Q: What does DFT (PBE) give for a neutral Al vacancy in Al2PAs (R-3m) (52-atom cell)?
A: The average DOS within approximately ±0.4 eV of the Fermi level is 0.360 states/eV per atom.

Q: What does DFT (PBEsol) give for neutral Cu in an interstitial position in ordered Ge₂.₅Si₀.₅N₄ (I-4) (28-atom supercell)?
A: The largest host-atom relaxation distance is 0.503 Å.

Q: What does PW91 give for the (110) surface of body-centered cubic Mo (t_film = 17.9 Å)?
A: The average DOS within approximately ±0.2 eV of the Fermi level is 0.786 states/eV per atom.

Task: estimate the DFT (PBEsol) result for the (100) surface of Ga₂AlLi₃O₆ (C2/m) (t_film = 4.2 Å).
Answer: work function Φ 5.02 eV

Task: estimate the DFT (PBEsol) result for the (11-20) surface of AlGa₂As₂Sb (P3m1) (t_film = 8.2 Å).
Answer: EA 4.13 eV

Task: estimate the DFT (PBEsol) result for AlGa₂Li₃SO₅ (P1).
Answer: ΔH_f -1.99 eV/atom

Q: What does DFT (LDA) give for a 2D form of BiSnSbTe₄ (R3m) (2-layer stack)?
A: The cleavage energy E_cl is 0.36 J/m2.

Q: What does DFT (PBEsol) give for MoHfN₂ (P-6m2)?
A: The Debye temperature from elastic constants is 504.8 K.

Task: estimate the DFT (PBE) result for the (100) surface of TiYGe (P4/nmm) (t_film = 10.0 Å).
Answer: average DOS within approximately ±0.2 eV of the Fermi level 1.287 states/eV per atom

Task: estimate the PBE+D3(BJ) result for Cd₃SSe₂ (P-3m1).
Answer: average DOS within approximately ±0.4 eV of the Fermi level 0.136 states/eV per atom

Q: What does DFT (PBEsol) give for La substituting for Ba in Ba2SrZr3O9 (P4/mmm) (1 in 4)?
A: The theoretical widest DOS gap near the Fermi level E_F is 3.167 eV and the theoretical energy gap between occupied and unoccupied states is 0.000 eV.

Task: estimate the DFT (PBEsol) result for the (0001) surface of omega-Zr (t_film = 11.4 Å).
Answer: surface energy per unit area 2.22 J/m2
Experiment gives Zr (α (hcp), P63/mmc) a mean surface energy of 1.9 J/m².

Q: What does PBE+D3(BJ) give for ordered HfSTe₀.₂₅Se₀.₇₅ (Cm)?
A: The ΔH_f is -1.44 eV/atom.

Q: What does PBE0@PBE give for the (11-20) surface of TlBiSeTe (R3m) (6.5 Å film)?
A: The theoretical band gap is 1.29 eV.

Q: What does revPBE give for Cl substituting for S (6-fold site) in Nb3S4 (P63/m) (1 in 16) (remark: doubtful)?
A: The average DOS within approximately ±0.4 eV of the Fermi level is 0.328 states/eV per atom.

Task: estimate the PBEsol+D3(BJ) result for Sr₂F₃Cl (R3m).
Answer: K_0 50 GPa

Q: What does DFT (r2SCAN) give for Cr₃Se₄ (C2/m)?
A: The average DOS within approximately ±0.2 eV of the Fermi level is 0.245 states/eV per atom, the spin polarization near E_F is 97.93 % and the maximum site-projected spin moment is 3.494 μ_B.
When Cr3Se4 (C2/m) is measured, the ordered moment is 3 μB (for Cr, 4.2 K, Cr II site).

Task: estimate the DFT (PBE) result for W₃HfO₈ (P1).
Answer: volume 10.8 Å³ per atom

Q: What does PET-OMat-S (machine-learned potential) give for a neutral C vacancy in TiNbC (P3m1) (27-atom cell, from the pure elements)?
A: The E_form is 2.31 eV.

Task: estimate the PBE+D3 result for F substituting for O in MgZnO2 (R-3m) (1 in 14).
Answer: theoretical widest DOS gap near the Fermi level E_F 2.331 eV and theoretical energy gap between occupied and unoccupied states 0.000 eV
Measurements on Mg0.5Zn0.5O (alloy) find a band gap of 4.5 eV (film).

Q: What does DFT (PBEsol) give for Mg5Ag2Zn5 (Pm)?
A: The average distance d_avg from Ag to the 12 nearest atoms is 2.844 Å.

Q: What does DFT (LDA) give for the (001) surface of Rh (Fm-3m) (11.5 Å film)?
A: The average DOS within approximately ±0.2 eV of the Fermi level is 1.510 states/eV per atom.

Q: What does DFT (PBE) give for the (001) surface of periclase (MgO) (t_film = 6.3 Å)?
A: The EA is 1.66 eV.
As measured, MgO (Fm-3m) has an electron affinity of 1 eV.

Q: What does revPBE give for the (101) surface of Bi₂O₂Se (I4/mmm) (t_film = 11.1 Å)?
A: The EA is 2.98 eV.

Task: estimate the DFT (PBE) result for the (10-10) surface of MoTiN₂ (P-3m1) (t_film = 9.8 Å).
Answer: average DOS within approximately ±0.2 eV of the Fermi level 0.446 states/eV per atom

Q: What does rVV10 give for a 2D form of MoSSe (Pnma) (2-layer stack)?
A: The EA is 4.27 eV.

Task: estimate the DFT (PBE) result for a thin (001)-oriented layer of Al₃Ru₂ (around 7 angstroms thick, outermost aluminum swapped out for cobalt).
Answer: average DOS within approximately ±0.2 eV of the Fermi level 1.497 states/eV per atom, spin polarization near E_F -31.05 % and maximum site-projected spin moment 2.148 μ_B

Q: What does DFT (r2SCAN) give for the (100) surface of TaGaSr₂O₆ (I4/m) (t_film = 11.1 Å)?
A: The surface energy per unit area is 1.43 J/m2.

Task: estimate the DFT (PBE) result for an In atom occupying a Ge lattice site in ordered Pt₂Ge₀.₅Si₀.₅ (Cmmm) (substitution level 1/4).
Answer: ΔE_sub 0.83 eV

Q: What does DFT (PBE) give for Zn₃MgCoO₅ (Imm2)?
A: The ΔH_f is -1.42 eV/atom.

Q: What does r²SCAN+rVV10 give for a 2D form of CdBrI (P3m1) (2-layer stack) (remark: doubtful)?
A: The EA is 4.12 eV.

Q: What does DFT (PBEsol) give for neutral antisite As on the In sublattice (site 3 of 3) in ordered In₀.₇₅Al₀.₂₅As (R3m) (32-atom supercell)?
A: The average outward displacement of the defect's nearest neighbors is -0.014 Å and the largest host-atom relaxation distance is 0.020 Å.